Simulation summary

| Formula | Space group | System | Method | WF [eV] |
|---|---|---|---|---|
| hexagonal La3CSb (10-10) surface | P6_3/mmc | 6.0 Å thick film | HISS | 2.95 |